DFT results

r2SCAN with HSE06 band edges predicts that a hydrogen interstitial defect (H_{i}) in andalusite (Al2SiO5) (in the growth regime where the defect forms most readily) has a ΔEf(q = +1) with the Fermi energy at the VBM of -2.30 eV, a ΔEf(q = 0) with the Fermi energy at the VBM of 2.96 eV and a ΔEf(q = -1) with the Fermi energy at the VBM of 6.64 eV.

r2SCAN predicts that the (111) surface of Ca2Pt6B (Fm-3m) (ending in CaPt3 over B) has an azimuthally averaged tensile surface stress of 2.0 N/m.